{"compound": "InTaS2", "space_group": "P-6m2", "method": "RPBE", "lattice constant a [Å]": 3.367, "lattice constant c [Å]": 9.139}
{"compound": "pair of neutral Li atoms in vacuum", "system": "lowest state identified, atoms colliding head-on, vs. initial relative kinetic energy", "method": "scalar-relativistic LDA", "remark": "not checked against measurements", "distance of closest approach (at 1000 eV) [Å]": 0.0861}
{"compound": "planar-constrained hexagonal h-ZnO with 25% of the cations replaced by Cd", "system": "stress-free, Zn36Cd12O48 SQS supercell, one configuration", "method": "DFT-PBEsol", "remark": "not checked against measurements", "energy relative to the wurtzite phase [meV per formula unit]": 107.3}
{"compound": "clean Ir(111) surface", "system": "O atom (bonded to C, and to Ir of the surface) of intact adsorbed CF3COOH, at a coverage of 0.98/nm²", "method": "PBEsol ΔSCF on r²SCAN+rVV10 geometries", "remark": "not checked against measurements", "core-level O 1s binding-energy shift (relative to O bonded to C in gaseous CF3COOH, after adding the adsorbate-free surface's work function) [eV]": -3.36}
{"compound": "In-Ga-Zn oxide (amorphous, 2:1:2 metal atomic ratio)", "system": "In atom (bonded to 5 O; 3.92 Å from the defect) at an O vacancy holding one H (charge -1; as H on metal; the missing O was bonded to 3 In; nearest metals In at 2.1 Å, In at 2.1 Å, In at 2.2 Å, Ga at 3.3 Å and In at 3.3 Å)", "method": "LAK on r²SCAN geometries", "remark": "such values missed their lab check, which had only other elements; a learned potential made the glass; metals trap two of the electrons, and in HSE06 such forms are almost never as stable as charge +1", "quadrupole coupling C_Q of ¹¹⁵In [MHz]": 342}
{"compound": "tungsten (110) surface with adsorbed N(CH3)3", "system": "1.14 nm² of surface per periodic cell", "method": "rev-vdW-DF2", "work function (3.5 per nm²) [eV]": 2.62, "mean Bader charge per adsorbate (3.5 per nm²) [e]": -0.08}
{"compound": "an isolated pair of neutral Rb and Nb atoms", "system": "lowest electronic state found, head-on collision, by centre-of-mass energy", "method": "scalar-relativistic PBE0", "remark": "not checked against measurements", "distance of closest approach (at 1000 eV) [Å]": 0.642, "distance of closest approach (at 3000 eV) [Å]": 0.4611}
{"compound": "transfer of the cyclopentadienyl ring from adsorbed CpAl(CH3CH(CH2)CH3)2 to the Al/Co-terminated CoAl(110) surface to leave adsorbed Al(CH3CH(CH2)CH3)2", "method": "RPBE//rev-vdW-DF2", "remark": "this method puts whole depositions too far uphill", "reaction energy (each species adsorbed separately) [eV]": -0.13}
{"compound": "amorphous In-Ga-Zn oxide (In:Ga:Zn = 1:3:2)", "system": "O atom (of a hydroxyl; neighbours Ga at 1.85 Å (which has 4 O), Zn at 2.12 Å (5 O); H at 0.968 Å; 0.97 Å from the defect) at interstitial H (charge +1; as a hydroxyl; nearest metals Ga at 2.4 Å, Zn at 2.5 Å, Zn at 2.8 Å, Zn at 2.9 Å and Zn at 2.9 Å)", "method": "LAK with a full core hole on r²SCAN geometries", "remark": "such values missed their lab check; a learned potential made the glass", "shift of the onset of the O K-edge absorption (relative to the same atom without the defect) [eV]": 1.96, "shift of the centroid of the O K-edge absorption (relative to the same atom without the defect) [eV]": 0.76}
{"compound": "gas-phase dissociative electron attachment e⁻ + ZnCl(Me-amd) → Zn(Me-amd) + Cl⁻", "system": "Me-amd: N,N'-dimethylacetamidinato", "method": "PBE0-D3(BJ)//ωB97X-D3(BJ)", "remark": "not checked against measurements", "thermochemical threshold energy at 0 K [eV]": 1.10}
{"compound": "CC(O)C(O)O adsorbed on the Cu (111) facet", "method": "r²SCAN+rVV10//rev-vdW-DF2", "remark": "the same calculation in rev-vdW-DF2 missed its lab check", "formation energy (against CH4(g), H2O(g) and H2(g)) [eV]": 7.52}
{"compound": "rutile SnO2", "space_group": "P42/mnm", "system": "vacancy of O next to a vacancy of Sn, charge -1, spin 1/2, about C1 symmetry, nucleus: Sn with 6 O at 2.02 to 2.08 Å, 2.07 Å from the atom with the most spin", "method": "DD-PBE0 on HSE06 geometries", "net spin on the atom (in its Voronoi cell) [electrons]": -0.006}
{"compound": "In-Ga-Zn oxide (amorphous, 10:1:1 metal atomic ratio)", "system": "O atom (bonded to 2 In and 1 Zn; 3.65 Å from the defect) at interstitial H (charge +1; as a hydroxyl; nearest metals In at 2.7 Å, In at 2.7 Å, In at 2.8 Å, In at 2.8 Å and In at 2.9 Å)", "method": "HSE06 on r²SCAN geometries", "remark": "such values missed their lab check; a learned potential made the glass", "quadrupole coupling C_Q of ¹⁷O [MHz]": 4.28}
{"compound": "trisilylamine adsorbed on amorphous InGaZnO4 with 6.9 OH per nm²", "system": "non-dissociative adsorption, θ = 0.86 nm⁻²", "method": "r²SCAN+rVV10", "remark": "one small patch, and a learned potential made the glass; the surface is metastable, as it has a lower form; at best metastable, as a reacted form is lower in r2SCAN+rVV10", "shortest bond from adsorbate Si to surface O [Å]": 2.00, "shortest hydrogen bond (O-H···N, from the surface's H to the acceptor) [Å]": 1.84, "largest change in Si-N bond length on adsorption [Å]": 0.136, "largest change in Si-H bond length on adsorption [Å]": 0.012}
{"compound": "m-HfO2(-111) surface with mixed hydroxylation, 2.3 bridging and 2.3 terminal OH per nm²", "system": "reaction O-H* + Ir(acac)3 → O-Ir(acac)2* + Hacac (first ligand exchange), cell cross-section 1.31 nm² parallel to the surface", "method": "rev-vdW-DF2//r²SCAN+rVV10", "remark": "r2SCAN+rVV10 missed its lab check on barriers", "overall barrier (largest rise from any state to a later one, desorption included) [eV]": 2.57}
{"compound": "F at the Mo(110)/TaN(0001) coincidence interface with N-terminated WC-type TaN", "system": "area per solute 1.05 nm², supercell with 15:14 surface cells, rotation angle 0.4°, in-plane strains in TaN of 1.4% and -0.7%", "method": "DFT-r2SCAN", "remark": "not checked against measurements; an idealized interface, with no sites tried inside the TaN; the fracture surfaces are metastable; the host has moments that may be an artifact", "free-surface segregation energy from a substitutional site in bulk Mo (negative if bound) (solute on the TaN fracture surface) [eV]": -6.70}